With PBEsol ΔSCF on r2SCAN+rVV10 geometries, we obtain for a C atom (bonded to 2 H and 2 C; 0.3 Å above the adsorbate-free surface's top heavy atom) of intact adsorbed BuSH on amorphous HfO<sub>2</sub> with 6.7 OH groups/nm² (coverage 0.84 × 10¹⁴ cm⁻²) (remark: its lab check passed, but had no case like this; one small patch, and a learned potential made the glass) an E<sub>B</sub>(C 1s) (adsorbate-free surface E<sub>vac</sub> = 0, calibrated to one experimental line) of 289.71 eV.